Relaxed structures from a DFT study of interstitial O near the interface of amorphous Al2O3 on amorphous InGaZn4O7

They can include metastable forms and reference structures, such as a clean host or a free molecule. Learned potentials proposed many of the starting structures, and made any amorphous part.

A periodic cell (Al52Ga11In11O156Zn44, charge -1, net moment 1 μB), relaxed in HSE06:
274
Lattice="11 0 0 0 11 0 0 0 25.5228" pbc="T T T"
Al 3.63 1.348 0.027
Zn 3.584 4.394 0.039
Zn 0.568 1.346 0.202
O 5.537 3.903 0.17
O 8.564 7.754 0.165
Al 10.694 4.589 0.321
Zn 2.243 6.978 0.365
Zn 10.519 7.901 0.431
Zn 5.087 8.622 0.371
Ga 6.653 0.489 0.497
O 7.006 9.72 0.576
In 7.569 5.81 0.666
O 3.199 8.84 0.768
Zn 8.632 2.278 1.42
O 3.003 5.612 1.422
O 6.007 7.195 1.415
O 3.978 1.863 1.679
O 10.445 1.545 1.834
O 6.892 1.345 2.099
O 7.781 3.958 2.058
O 10.878 4.478 2.097
O 0.872 7.6 2.085
In 7.756 8.439 2.111
In 5.732 3.182 2.284
Zn 4.471 6.504 2.39
O 8.628 6.558 2.522
Zn 1.365 5.698 2.564
Zn 2.372 8.904 2.626
Zn 10.746 10.889 2.829
Ga 3.073 0.959 3.038
O 9.546 9.348 2.961
O 1.7 10.697 2.985
Zn 0.351 2.802 3.155
O 4.874 4.857 3.325
In 8.949 4.817 3.631
Zn 10.527 7.707 3.556
O 3.8 7.902 3.617
O 6.973 9.556 3.648
O 4.44 0.002 3.789
O 2.205 2.465 3.761
Zn 6.361 0.62 3.852
O 5.609 2.507 4.363
O 1.95 5.48 4.438
Zn 5.286 8.931 4.441
Ga 8.654 9.977 4.617
O 10.243 3.426 4.669
In 3.406 3.879 4.665
O 10.28 0.142 4.803
O 0.955 8.394 4.848
Zn 5.77 5.701 4.859
O 9.964 6.313 4.993
Zn 2.628 7.303 5.093
O 7.595 4.997 5.274
Zn 1.004 10.337 5.314
O 7.68 0.373 5.394
O 6.378 7.362 5.563
Zn 4.334 0.555 5.652
In 0.381 4.855 5.749
O 8.958 8.607 5.81
Ga 8.15 6.831 5.921
Zn 9.458 1.474 6.021
O 2.477 0.317 6.112
O 4.653 4.615 6.084
In 6.491 3.192 6.198
O 5.012 9.729 6.186
In 10.789 7.979 6.603
O 1.833 3.629 6.659
O 3.271 7.685 6.859
Zn 6.613 10.766 6.941
O 5.42 1.441 6.991
Zn 1.609 1.682 7.08
O 8.261 2.471 7.158
Zn 2.988 9.627 7.241
Zn 5.45 8.139 7.273
O 0.543 6.204 7.425
O 0.868 9.537 7.38
O 10.791 1.452 7.61
O 8.702 6.827 7.736
Zn 4.675 5.108 7.97
O 6.25 4.02 8.174
Zn 2.301 6.894 8.298
O 6.768 9.484 8.381
Ga 1.995 3.883 8.522
Zn 4.317 1.256 8.592
Zn 9.824 2.812 8.627
O 5.589 6.718 8.557
Zn 0.179 10.79 8.692
O 3.944 10.328 8.785
O 2.625 2.186 8.886
Zn 7.163 2.441 8.853
Zn 7.296 5.593 8.859
Zn 10.163 5.695 8.927
O 3.086 5.221 9.1
In 8.405 8.456 9.201
O 0.393 4.049 9.376
O 8.746 4.383 9.385
O 9.521 10.152 9.428
O 5.855 1.393 9.852
O 2.14 7.878 9.92
Zn 5.814 10.259 10.035
O 8.73 1.975 10.152
O 10.247 7.109 10.243
O 1.309 0.072 10.279
O 7.516 7.049 10.439
Zn 5.558 7.251 10.414
In 2.994 9.669 10.508
Ga 8.815 0.228 10.756
In 2.267 1.812 11.097
Ga 0.867 7.331 11.098
Ga 8.427 3.595 11.171
Zn 3.42 5.184 11.206
O 4.824 8.847 11.194
O 7.369 10.242 11.224
O 3.779 3.285 11.349
O 3.972 0.514 11.403
Ga 5.388 2.334 11.378
O 6.602 3.781 11.361
Zn 0.372 4.41 11.358
Zn 8.847 6.886 11.839
O 9.574 4.898 11.882
O 1.638 5.81 11.996
O 4.924 6.139 11.959
Zn 0.522 10.468 12.008
O 0.593 2.639 12.083
O 9.841 0.291 12.262
O 0.483 8.611 12.255
O 2.492 10.297 12.531
Zn 6.363 5.141 12.773
O 8.411 2.545 12.933
Zn 4.709 7.844 12.976
Zn 7.523 9.666 13.009
Al 3.906 0.358 13.207
O 5.571 1.573 13.153
Ga 10.134 1.933 13.156
O 8.804 8.251 13.35
O 2.938 1.738 13.543
O 7.872 5.946 13.7
Zn 9.628 5.176 13.838
O 2.966 7.546 13.848
Zn 10.641 8.429 13.948
Zn 4.227 3.146 13.993
Al 1.98 6.078 14.021
Ga 7.035 2.294 14.14
O 6.232 8.364 14.134
Zn 1.449 2.746 14.161
O 2.655 4.436 14.216
O 0.207 6.511 14.335
O 0.199 1.153 14.39
O 6.106 3.95 14.402
O 4.17 10.063 14.431
O 10.472 3.617 14.453
O 7.134 10.711 14.632
Al 7.744 7.412 14.749
Al 2.789 8.938 14.911
O 1.113 9.532 14.911
Al 5.732 9.781 15.298
Al 0.308 10.956 15.589
O 7.774 1.874 15.809
Al 6.109 4.977 15.921
O 9.197 7.705 15.916
Al 8.064 0.154 16.04
O 4.143 2.878 15.957
O 4.429 5.502 16.026
O 9.65 10.375 16.005
Al 2.986 4.312 16.118
O 1.936 6.042 16.063
O 6.87 6.559 16.119
Al 0.247 6.668 16.149
Al 10.72 3.712 16.166
O 1.435 3.217 16.273
O 3.207 8.433 16.549
O 5.279 0.141 16.637
O 10.202 5.355 16.694
O 6.487 9.003 16.726
O 7.459 4.238 16.926
Al 9.77 8.919 17.023
O 0.877 0.525 17.071
Al 4.732 1.75 17.112
O 0.373 8.157 17.174
O 9.801 2.824 17.299
Al 3.491 6.399 17.351
Al 7.914 2.56 17.522
Al 1.59 1.978 17.568
Al 8.623 5.401 17.571
Al 6.441 7.491 17.721
O 7.712 0.091 17.797
Al 1.995 8.635 17.824
O 3.086 4.646 17.924
O 3.233 1.508 18.041
Al 6.083 10.273 18.024
O 6.074 2.448 18.121
O 5.041 6.556 18.356
O 7.776 6.615 18.542
O 2.478 7.174 18.624
O 9.47 9.454 18.693
O 1.049 2.941 18.942
O 2.237 10.007 18.867
Al 10.151 3.076 19.14
O 9.166 4.602 19.132
O 5.937 8.822 19.065
O 8.706 1.948 19.164
Al 8.917 0.175 19.26
Al 3.341 0.307 19.303
O 5.107 0.165 19.379
Al 2.494 4.162 19.479
Al 5.708 3.118 19.697
O 6.436 4.708 20.034
Al 5.185 5.96 20.013
O 3.927 3.112 20.13
O 1.146 5.293 20.07
Al 10.007 8.522 20.076
Al 8.146 5.651 20.151
O 0.732 8.398 20.18
O 10.675 0.265 20.27
Al 2.051 6.952 20.325
Al 1.181 10.132 20.437
O 9.293 7.03 20.462
O 3.584 5.593 20.625
Al 5.045 8.65 20.573
O 7.758 10.797 20.583
O 2.44 0.402 20.817
Al 6.12 0.363 20.915
O 10.521 3.036 20.972
O 3.32 8.34 20.983
O 5.918 2.099 21.134
O 5.861 7.156 21.166
Al 0.572 4.368 21.424
Al 10.755 1.43 21.68
O 9.538 9.198 21.665
O 5.309 9.979 21.676
Al 4.278 2.636 21.851
O 2.184 3.774 22.046
O 8.37 5.56 22.022
O 1.847 6.636 22.135
Al 9.028 7.303 22.19
Al 8.417 10.487 22.239
O 0.944 10.083 22.381
O 9.247 1.125 22.54
Al 3.292 5.337 22.495
Al 2.35 0.322 22.6
Al 2.984 8.064 22.744
O 3.972 1.148 22.767
O 4.718 4.082 22.826
O 1.079 1.627 22.935
O 6.835 0.344 22.976
O 10.787 4.831 22.959
O 7.632 7.946 22.998
Al 5.982 7.214 23.064
O 4.223 6.827 23.153
Al 8.958 4.596 23.334
O 10.439 7.492 23.271
O 7.563 3.387 23.398
Al 10.615 9.307 23.376
Al 5.067 10.555 23.39
Al 7.906 1.669 23.545
O 3.264 9.843 23.484
Al 0.829 6.359 23.647
Al 1.659 3.274 23.768
O 8.957 9.946 23.905
Al 6.05 4.225 24.002
O 2.29 5.095 24.085
O 5.76 8.865 24.092
O 6.547 5.885 24.202
O 1.944 7.868 24.211
Al 7.697 8.88 24.556
O 3.029 2.741 24.758
Al 2.12 9.569 24.998
O 5.057 0.408 25.075
O 0.402 3.167 25.088
O 9.08 4.747 25.114
O 0.3 9.53 25.084
O 8.017 1.471 25.264
O 0.352 6.155 25.412
O 2.182 0.326 25.464

A periodic cell (Al52Ga11In11O156Zn44, charge -2), relaxed in HSE06:
274
Lattice="11 0 0 0 11 0 0 0 25.5228" pbc="T T T"
Al 3.643 1.356 0
Zn 3.576 4.382 0.016
Zn 0.579 1.345 0.181
O 5.519 3.849 0.164
O 8.592 7.767 0.18
Al 10.717 4.582 0.295
Zn 2.269 6.971 0.344
Zn 10.548 7.893 0.421
Zn 5.103 8.627 0.374
Ga 6.676 0.5 0.494
O 7.046 9.736 0.57
In 7.606 5.828 0.671
O 3.214 8.837 0.767
Zn 8.647 2.288 1.424
O 3.017 5.607 1.405
O 6.021 7.207 1.427
O 3.966 1.866 1.66
O 10.456 1.54 1.823
O 7.783 3.971 2.039
O 6.902 1.348 2.102
O 10.9 4.468 2.066
O 0.874 7.594 2.086
In 7.766 8.451 2.11
In 5.731 3.18 2.266
Zn 4.475 6.507 2.383
Zn 1.373 5.694 2.545
O 8.646 6.567 2.53
Zn 2.367 8.901 2.618
Zn 10.742 10.89 2.838
O 1.691 10.694 2.945
Ga 3.062 0.952 3.009
O 9.541 9.35 2.977
Zn 0.353 2.803 3.135
O 4.865 4.852 3.305
Zn 10.517 7.694 3.543
In 8.941 4.812 3.625
O 3.786 7.894 3.615
O 6.96 9.556 3.643
O 2.199 2.453 3.747
O 4.423 0.005 3.78
Zn 6.339 0.627 3.857
O 5.612 2.516 4.339
O 1.95 5.469 4.422
Zn 5.286 8.908 4.441
O 10.243 3.44 4.63
In 3.404 3.861 4.64
Ga 8.628 9.968 4.626
O 10.253 0.134 4.818
Zn 5.748 5.684 4.85
O 0.931 8.386 4.853
O 9.953 6.312 4.988
Zn 2.61 7.298 5.093
O 7.575 4.988 5.253
O 7.651 0.357 5.408
Zn 0.948 10.311 5.357
O 6.347 7.351 5.545
Zn 4.266 0.506 5.65
In 0.381 4.838 5.726
O 8.924 8.597 5.822
Ga 8.12 6.813 5.89
O 2.42 0.28 6.126
Zn 9.425 1.397 6.094
O 4.623 4.607 6.069
In 6.461 3.167 6.194
O 4.988 9.711 6.176
In 10.758 7.944 6.596
O 1.785 3.595 6.666
O 3.224 7.678 6.866
Zn 6.553 10.776 6.948
O 5.345 1.436 6.956
Zn 1.574 1.649 7.113
O 8.241 2.458 7.156
Zn 5.388 8.138 7.277
Zn 2.909 9.603 7.297
O 0.534 6.176 7.398
O 0.811 9.5 7.416
O 10.764 1.373 7.664
O 8.668 6.774 7.696
Zn 4.637 5.102 7.956
O 6.222 4.026 8.148
Zn 2.261 6.915 8.331
O 6.725 9.486 8.375
Ga 1.952 3.859 8.531
O 5.537 6.716 8.547
Zn 4.284 1.216 8.607
Zn 9.852 2.728 8.713
Zn 7.184 2.459 8.843
Zn 7.261 5.584 8.844
Zn 10.124 5.607 8.829
O 3.871 10.303 8.803
Zn 0.209 10.728 8.81
O 2.574 2.155 8.88
O 3.035 5.221 9.068
In 8.374 8.44 9.109
O 0.348 4.027 9.394
O 8.691 4.312 9.373
O 9.485 10.118 9.418
O 5.907 1.365 9.762
O 2.141 7.928 9.951
O 10.275 7.024 10.098
Zn 5.835 10.277 10.064
O 8.761 1.923 10.242
O 1.25 0.037 10.436
O 7.515 7.033 10.36
Zn 5.556 7.272 10.405
In 2.997 9.728 10.627
Ga 8.852 0.144 10.813
In 2.186 1.827 11.134
Ga 8.34 3.57 11.146
Zn 3.388 5.181 11.141
Ga 0.82 7.381 11.056
O 4.861 8.872 11.202
O 4.001 0.624 11.293
Ga 5.281 2.211 11.315
O 3.73 3.301 11.281
O 6.525 3.689 11.35
O 7.372 10.22 11.289
Zn 0.205 4.488 11.404
Zn 8.961 6.941 11.68
O 9.361 4.953 11.93
O 1.577 5.823 11.941
O 4.883 6.141 11.913
O 0.47 2.703 12.04
O 0.042 8.481 12.197
O 9.86 0.216 12.332
Zn 0.581 10.313 12.343
O 2.479 10.083 12.711
Zn 6.155 4.999 12.767
Zn 4.705 7.854 12.987
Zn 7.422 9.535 13.047
Al 3.825 0.334 13.069
O 5.533 1.486 13.104
Ga 10.109 1.884 13.083
O 8.415 2.641 13.054
O 8.593 7.952 13.29
O 2.801 1.738 13.382
O 2.944 7.591 13.722
Al 1.988 6.13 13.8
Zn 9.015 4.725 13.86
Zn 4.159 3.045 13.963
Zn 10.435 8.274 14.056
Ga 6.951 2.137 14.15
Zn 1.4 2.882 14.154
O 2.687 4.524 14.185
O 7.425 5.721 14.154
O 6.153 8.309 14.229
O 4.237 10.165 14.31
O 5.997 3.758 14.384
O 0.112 1.376 14.466
O 10.537 3.9 14.457
O 0.444 6.641 14.499
Al 2.615 9.187 14.503
O 0.837 9.66 14.682
O 7.133 10.619 14.686
Al 7.662 7.424 14.834
Al 5.604 9.786 15.343
Al 0.276 0.078 15.557
Al 6.327 5.065 15.71
O 7.753 1.829 15.829
O 9.092 8.026 15.8
O 4.009 2.799 15.903
Al 8.028 0.121 16.096
Al 3.069 4.356 16.085
O 4.624 5.463 16.079
Al 10.751 3.909 16.166
O 3.007 8.884 16.216
O 9.686 10.559 16.163
O 1.452 3.356 16.265
O 2.175 6.01 16.314
Al 0.557 6.659 16.254
O 7.09 6.596 16.386
O 5.295 0.202 16.642
O 7.589 4.263 16.781
O 10.25 5.551 16.766
O 6.165 8.929 16.794
O 1.063 0.581 16.957
Al 9.857 9.002 17.003
Al 4.752 1.806 17.099
O 9.874 2.906 17.232
O 0.431 8.201 17.154
Al 1.674 2.063 17.497
Al 7.998 2.647 17.451
Al 8.572 5.548 17.525
Al 3.632 6.225 17.5
Al 2.104 8.761 17.658
O 7.67 10.92 17.83
Al 6.468 7.523 17.869
O 3.269 4.524 18.004
Al 6.01 10.25 18.033
O 3.287 1.587 18.087
O 6.126 2.506 18.088
O 5.115 6.542 18.483
O 2.642 7.318 18.554
O 7.815 6.661 18.713
O 9.54 9.414 18.712
O 1.091 2.943 18.929
O 2.251 10.04 18.857
O 8.784 1.885 19.025
Al 10.19 3.079 19.065
O 9.136 4.566 19.069
Al 8.919 0.117 19.215
O 6.029 8.845 19.176
Al 3.338 0.346 19.297
O 5.102 0.166 19.384
Al 2.551 4.11 19.532
Al 5.749 3.101 19.687
O 1.215 5.336 19.998
O 6.49 4.664 20.095
Al 5.263 5.92 20.113
Al 10.074 8.453 20.074
O 3.984 3.079 20.2
Al 8.224 5.61 20.174
O 0.796 8.398 20.199
O 10.711 0.267 20.279
Al 2.117 7.007 20.263
Al 1.207 10.141 20.415
O 9.49 6.912 20.524
O 3.631 5.587 20.644
Al 5.087 8.627 20.623
O 7.804 10.817 20.59
O 2.47 0.395 20.83
Al 6.151 0.329 20.876
O 10.524 3.08 20.923
O 3.366 8.336 20.997
O 5.999 2.064 21.128
O 5.896 7.144 21.242
Al 0.559 4.449 21.36
Al 10.776 1.471 21.636
O 9.538 9.156 21.642
O 5.352 9.978 21.695
Al 4.398 2.593 21.876
O 2.143 3.826 22
O 8.343 5.566 22.045
O 1.866 6.643 22.111
Al 9.064 7.3 22.203
Al 8.471 10.498 22.227
O 0.976 10.068 22.4
O 9.284 1.148 22.533
Al 3.291 5.334 22.479
Al 2.373 0.315 22.601
Al 3.002 8.054 22.743
O 4.013 1.132 22.788
O 4.738 4.064 22.841
O 1.103 1.636 22.895
O 10.78 4.859 22.925
O 6.884 0.324 23.017
O 7.668 7.917 23.043
Al 6.004 7.204 23.11
O 4.234 6.815 23.183
Al 8.969 4.598 23.331
O 10.46 7.501 23.302
O 7.578 3.381 23.411
Al 10.656 9.304 23.386
Al 5.104 10.553 23.398
Al 7.941 1.664 23.55
O 3.298 9.833 23.489
Al 0.848 6.361 23.628
Al 1.656 3.274 23.713
O 9.006 9.95 23.892
Al 6.064 4.211 24.022
O 2.293 5.089 24.067
O 5.788 8.859 24.106
O 1.957 7.867 24.205
O 6.548 5.871 24.254
Al 7.737 8.895 24.556
O 3.016 2.737 24.726
O 0.396 3.158 25.043
Al 2.143 9.568 24.989
O 5.076 0.405 25.087
O 9.1 4.757 25.107
O 0.327 9.53 25.102
O 8.052 1.476 25.272
O 2.197 0.33 25.434
O 0.381 6.149 25.402

A periodic cell (Al52Ga11In11O156Zn44, charge +1, net moment 1 μB), relaxed in HSE06:
274
Lattice="11 0 0 0 11 0 0 0 25.5228" pbc="T T T"
O 2.178 0.281 0.017
Zn 3.58 4.35 0.046
Al 3.619 1.307 0.061
Zn 0.562 1.318 0.182
O 5.519 3.85 0.182
O 8.579 7.756 0.176
Al 10.693 4.573 0.333
Zn 2.314 6.894 0.28
Zn 10.543 7.888 0.433
Zn 5.098 8.621 0.365
Ga 6.65 0.484 0.491
O 7.014 9.718 0.581
In 7.575 5.822 0.666
O 3.203 8.79 0.765
Zn 8.635 2.281 1.421
O 3.01 5.581 1.437
O 6.01 7.201 1.427
O 3.977 1.803 1.729
O 10.451 1.538 1.841
O 6.857 1.345 2.112
O 7.765 3.928 2.098
O 10.87 4.47 2.121
O 0.851 7.597 2.123
In 7.78 8.443 2.104
In 5.71 3.162 2.275
Zn 4.482 6.483 2.37
Zn 1.358 5.712 2.55
O 8.6 6.549 2.532
Zn 2.372 8.859 2.586
Zn 10.754 10.886 2.811
O 9.56 9.348 2.983
Ga 3.064 0.925 3.084
O 1.712 10.643 3.079
Zn 0.346 2.793 3.158
O 4.903 4.837 3.328
In 8.941 4.822 3.631
Zn 10.544 7.717 3.601
O 3.814 7.879 3.626
O 6.992 9.55 3.655
Zn 6.368 0.554 3.809
O 2.191 2.434 3.807
O 4.444 10.938 3.866
O 1.963 5.492 4.44
Zn 5.3 8.915 4.38
O 5.405 2.45 4.476
In 3.421 3.884 4.65
Ga 8.695 10.013 4.614
O 10.226 3.415 4.703
O 10.308 0.176 4.793
Zn 5.748 5.763 4.846
O 0.946 8.381 4.923
O 9.935 6.319 5.011
Zn 2.623 7.335 5.098
Zn 1.065 10.359 5.243
O 7.698 0.437 5.329
O 7.561 5.033 5.274
Zn 4.383 0.785 5.639
O 6.345 7.41 5.606
In 0.388 4.893 5.732
O 8.94 8.651 5.832
Zn 9.473 1.62 5.902
Ga 8.146 6.869 5.921
O 2.55 0.358 6.135
O 4.643 4.678 6.089
O 5.066 9.837 6.13
In 6.463 3.28 6.189
O 1.834 3.674 6.671
In 10.757 8.053 6.682
O 3.319 7.813 6.865
Zn 6.718 10.891 6.913
Zn 1.558 1.728 6.96
O 5.457 1.477 7.116
O 8.185 2.473 7.12
Zn 5.346 8.158 7.258
O 0.814 9.672 7.344
O 0.572 6.255 7.425
Zn 2.83 9.713 7.382
O 10.754 1.622 7.536
O 8.704 6.888 7.738
Zn 4.674 5.111 7.985
O 6.255 4.064 8.202
Zn 2.386 6.818 8.229
O 6.535 9.503 8.253
Zn 9.667 2.899 8.528
Ga 1.961 3.857 8.539
Zn 4.238 1.226 8.613
O 5.564 6.753 8.556
Zn 10.988 10.927 8.571
Zn 6.973 2.388 8.795
Zn 7.301 5.667 8.834
O 2.544 2.135 8.886
Zn 10.216 5.715 8.855
O 3.825 10.341 8.934
O 3.113 5.138 9.127
In 8.237 8.609 9.119
O 9.14 10.509 9.05
O 0.39 4.085 9.419
O 8.78 4.51 9.358
O 10.326 8.342 9.788
O 2.348 7.731 9.866
O 5.717 1.365 9.968
O 8.531 2.119 10.079
Zn 5.611 10.218 10.078
O 1.091 10.931 10.216
O 10.537 7.029 10.371
O 7.534 7.111 10.396
Zn 5.52 7.263 10.424
Ga 8.518 0.364 10.574
In 2.8 9.617 10.667
In 2.109 1.655 10.952
Ga 8.409 3.709 11.127
O 7.28 10.144 11.108
Ga 1.263 7.203 11.2
O 4.717 8.832 11.24
Zn 3.506 5.043 11.252
Zn 10.738 9.793 11.289
Ga 5.399 2.446 11.419
O 3.688 3.13 11.448
O 6.592 3.876 11.406
Zn 0.371 4.365 11.397
O 3.451 0.293 11.791
Zn 8.816 6.937 11.841
O 9.584 4.969 11.858
O 9.705 0.274 11.964
O 4.94 6.131 11.964
O 0.639 2.585 12.077
O 1.732 5.675 12.091
O 1.226 8.79 12.076
O 9.406 8.612 12.654
Zn 6.423 5.263 12.842
O 8.494 2.587 12.897
Ga 10.152 1.76 12.95
Zn 4.722 7.852 12.993
Zn 7.763 9.623 12.951
O 5.608 1.589 13.14
Al 4.057 0.517 13.408
O 7.985 6.208 13.643
Zn 0.013 8.574 13.718
Zn 9.681 5.265 13.829
O 3.007 7.51 13.899
Ga 7.13 2.376 14.124
Zn 4.289 3.192 14.139
Al 2.025 6.037 14.114
O 6.356 8.341 14.07
O 3.09 1.654 14.218
Zn 1.462 2.715 14.156
O 0.103 1.195 14.345
O 2.744 4.403 14.263
O 0.249 6.681 14.257
O 4.217 9.98 14.332
O 10.678 3.822 14.445
O 6.185 4.012 14.363
O 7.23 10.651 14.564
O 1.241 9.634 14.833
Al 7.553 7.326 14.989
Al 2.849 8.91 14.955
Al 5.801 9.767 15.228
Al 0.349 0 15.537
O 7.801 1.869 15.785
O 9.031 7.822 15.846
Al 8.121 0.159 15.984
O 4.338 5.646 16.032
O 1.825 5.98 16.026
O 9.707 10.404 15.957
Al 5.902 4.759 16.073
Al 0.199 6.711 16.078
O 4.581 3.196 16.177
Al 10.805 3.815 16.163
Al 2.976 4.387 16.181
O 6.769 6.375 16.213
O 1.515 3.23 16.296
O 5.349 0.15 16.541
O 10.121 5.442 16.647
O 3.175 8.401 16.595
O 6.37 8.886 16.672
O 0.898 0.546 17.028
O 7.406 4.157 16.985
Al 9.726 8.954 16.976
Al 4.852 1.751 17.144
O 0.333 8.193 17.07
O 9.852 2.908 17.26
Al 3.499 6.455 17.424
Al 7.976 2.533 17.527
Al 1.625 1.974 17.555
Al 8.577 5.333 17.587
O 7.739 10.974 17.727
Al 6.412 7.431 17.78
Al 1.922 8.635 17.838
O 3.29 1.499 17.957
O 3.074 4.697 17.96
Al 6.087 10.215 17.963
O 6.18 2.329 18.219
O 5.015 6.541 18.442
O 7.772 6.572 18.563
O 2.409 7.175 18.631
O 9.49 9.413 18.677
O 2.198 10.023 18.841
O 1.095 2.91 18.949
O 8.803 1.87 19.075
Al 10.201 3.053 19.123
O 9.161 4.55 19.14
O 5.98 8.796 19.062
Al 8.944 0.114 19.24
O 5.093 0.108 19.309
Al 3.329 0.306 19.261
Al 2.51 4.157 19.512
Al 5.742 3.084 19.732
O 3.947 3.083 20.125
O 6.445 4.678 20.07
O 1.136 5.267 20.084
Al 5.185 5.918 20.085
Al 10.002 8.487 20.074
Al 8.164 5.613 20.171
O 0.728 8.386 20.163
O 10.677 0.232 20.273
Al 2.024 6.934 20.34
Al 1.176 10.122 20.433
O 9.312 6.987 20.472
O 3.571 5.554 20.65
Al 5.052 8.623 20.565
O 7.762 10.792 20.561
Al 6.109 0.323 20.841
O 2.455 0.388 20.798
O 10.533 3.005 20.961
O 3.322 8.311 20.975
O 5.914 2.042 21.149
O 5.86 7.141 21.195
Al 0.566 4.341 21.438
Al 10.752 1.403 21.68
O 9.518 9.171 21.654
O 5.306 9.972 21.653
Al 4.277 2.604 21.858
O 8.367 5.535 22.039
O 2.181 3.748 22.064
O 1.839 6.614 22.144
Al 9.024 7.282 22.197
Al 8.41 10.475 22.232
O 0.95 10.056 22.367
O 9.241 1.111 22.534
Al 3.285 5.313 22.515
Al 2.356 0.296 22.584
Al 2.983 8.049 22.739
O 3.965 1.127 22.781
O 4.715 4.052 22.838
O 1.076 1.591 22.947
O 6.845 0.304 23.012
O 10.782 4.806 22.974
O 7.634 7.91 23.024
Al 5.978 7.198 23.09
O 4.215 6.808 23.169
O 10.434 7.476 23.276
O 7.56 3.362 23.417
Al 8.953 4.572 23.353
Al 10.617 9.291 23.372
Al 5.076 10.551 23.38
O 3.261 9.828 23.488
Al 7.908 1.642 23.557
Al 0.81 6.341 23.646
Al 1.652 3.239 23.781
O 8.969 9.933 23.897
Al 6.046 4.194 24.017
O 2.295 5.074 24.107
O 5.76 8.855 24.09
O 6.529 5.858 24.234
O 1.935 7.854 24.203
Al 7.708 8.877 24.555
O 3.001 2.697 24.798
Al 2.12 9.543 25.002
O 5.049 0.388 25.09
O 0.388 3.146 25.098
O 9.076 4.732 25.137
O 0.302 9.52 25.082
O 8.025 1.461 25.284
O 0.365 6.137 25.428
